ordered Ba2ZnAs0.5P0.5Bi (Cm), biaxially strained by -1.5% in the (001) plane | PBE | strain energy 3.399 meV per atom | direction-averaged in-plane stress σ_ip (positive for tension) -0.937 GPa
zincblende AlAs (F-43m), biaxially strained by -3% in the (001) plane | PBE+D3 | strain energy 14.97 meV per atom | direction-averaged in-plane stress σ_ip (positive for tension) -3.514 GPa